DFT results

* orthorhombic GeO2 (Pbca): an optimally tuned hybrid (PBE-based, with a spin-orbit correction) calculated E_g^dir − E_g (optimally tuned hybrid) 0.01 eV
* triclinic In3ZnAsSe4 (P1): an optimally tuned hybrid (PBE-based, with a spin-orbit correction) calculated E_g^dir − E_g (optimally tuned hybrid) 0.00 eV
* monoclinic NaN3: an optimally tuned hybrid (PBE-based) calculated E_g^dir − E_g (optimally tuned hybrid) 0.48 eV, optimally tuned short-range exact-exchange fraction 44.6 %, quadratic spread of the Wannier function used to tune the functional 2.34 Å²
* BONH2 (Cc): an optimally tuned hybrid (PBE-based) calculated E_g^dir − E_g (optimally tuned hybrid) 0.00 eV, optimally tuned short-range exact-exchange fraction 34.4 %, quadratic spread of the Wannier function used to tune the functional 0.84 Å²
* AlAsO4 (Cmmm): an optimally tuned hybrid (PBE-based, with a spin-orbit correction) calculated E_g^dir − E_g (optimally tuned hybrid) 0.00 eV
* double perovskite TaScBa2O6: an optimally tuned hybrid (PBE-based, with a spin-orbit correction) calculated E_g^dir − E_g (optimally tuned hybrid) 0.00 eV
* Cs2In2O3 (Pnc2): an optimally tuned hybrid (PBE-based, with a spin-orbit correction) calculated E_g^dir − E_g (optimally tuned hybrid) 0.00 eV
* wurtzite AlP (P63mc): an optimally tuned hybrid (PBE-based) calculated E_g^dir − E_g (optimally tuned hybrid) 0.55 eV, optimally tuned short-range exact-exchange fraction 28.6 %, quadratic spread of the Wannier function used to tune the functional 2.76 Å²
* 10H-ZnS: an optimally tuned hybrid (PBE-based, with a spin-orbit correction) calculated E_g^dir − E_g (optimally tuned hybrid) 0.00 eV
* trigonal CaLi2O2 (P-3m1): an optimally tuned hybrid (PBE-based) calculated E_g^dir − E_g (optimally tuned hybrid) 0.21 eV, optimally tuned short-range exact-exchange fraction 31.4 %, quadratic spread of the Wannier function used to tune the functional 1.04 Å²
* MgMoTeO6 (P21212): an optimally tuned hybrid (PBE-based, with a spin-orbit correction) calculated E_g^dir − E_g (optimally tuned hybrid) 0.09 eV
* orthorhombic AlSi4C4N (Pmc21): an optimally tuned hybrid (PBE-based) calculated E_g^dir − E_g (optimally tuned hybrid) 0.52 eV, optimally tuned short-range exact-exchange fraction 28.6 %, quadratic spread of the Wannier function used to tune the functional 1.88 Å²
* rhombohedral AlF3: an optimally tuned hybrid (PBE-based) calculated E_g^dir − E_g (optimally tuned hybrid) 0.00 eV, optimally tuned short-range exact-exchange fraction 48.6 %, quadratic spread of the Wannier function used to tune the functional 0.52 Å²
* orthorhombic SnGeO4 (Cmmm): an optimally tuned hybrid (PBE-based, with a spin-orbit correction) calculated E_g^dir − E_g (optimally tuned hybrid) 0.00 eV
* rhombohedral MgCaO2 (R-3m): an optimally tuned hybrid (PBE-based) calculated E_g^dir − E_g (optimally tuned hybrid) 0.00 eV, optimally tuned short-range exact-exchange fraction 30.1 %, quadratic spread of the Wannier function used to tune the functional 1.05 Å²
* rhombohedral SrTiB2O6 (R-3): an optimally tuned hybrid (PBE-based, with a spin-orbit correction) calculated E_g^dir − E_g (optimally tuned hybrid) 0.12 eV
* trigonal GaInP2 (P3m1): an optimally tuned hybrid (PBE-based, with a spin-orbit correction) calculated E_g^dir − E_g (optimally tuned hybrid) 0.00 eV
* Sr3WO6 (P21/c): an optimally tuned hybrid (PBE-based, with a spin-orbit correction) calculated E_g^dir − E_g (optimally tuned hybrid) 0.20 eV
* orthorhombic GaLi2GeO3N (Pmn21): an optimally tuned hybrid (PBE-based, with a spin-orbit correction) calculated E_g^dir − E_g (optimally tuned hybrid) 0.07 eV
* hexagonal CaB2O4 (P6/mcc): an optimally tuned hybrid (PBE-based) calculated E_g^dir − E_g (optimally tuned hybrid) 0.00 eV, optimally tuned short-range exact-exchange fraction 35.3 %, quadratic spread of the Wannier function used to tune the functional 1.52 Å²
* orthorhombic Al2InF7 (Pmc21): an optimally tuned hybrid (PBE-based, with a spin-orbit correction) calculated E_g^dir − E_g (optimally tuned hybrid) 0.00 eV
* rhombohedral AlSc3O6 (R-3): an optimally tuned hybrid (PBE-based) calculated E_g^dir − E_g (optimally tuned hybrid) 0.04 eV, optimally tuned short-range exact-exchange fraction 28.4 %, quadratic spread of the Wannier function used to tune the functional 1.03 Å²
* rhombohedral ZnCs4Sb2 (R-3m): an optimally tuned hybrid (PBE-based, with a spin-orbit correction) calculated E_g^dir − E_g (optimally tuned hybrid) 0.08 eV
* cubic Sc2MgO4 (Fd-3m): an optimally tuned hybrid (PBE-based) calculated E_g^dir − E_g (optimally tuned hybrid) 0.00 eV, optimally tuned short-range exact-exchange fraction 28.9 %, quadratic spread of the Wannier function used to tune the functional 1.05 Å²